tetragonal PaCeSi₂O₈ (I4̄m2); DFT (r2SCAN); mean Bader charge (Ce) 2.33 e; mean Bader charge (Pa) 3.06 e; mean Bader charge (Si) 3.31 e; mean Bader charge (O) -1.50 e
monoclinic C₉H₈N₂ (Pc); r2SCAN+rVV10; mean Bader charge (C) 0.18 e; mean Bader charge (H) 0.13 e; mean Bader charge (N) -1.33 e